## Fe₄NbTi [No. 216], element: Fe
r2SCAN results
range of ⁵⁷Fe Mössbauer isomer shifts across sites: 0.00 mm/s
ΔEQ(⁵⁷Fe): 0.88 mm/s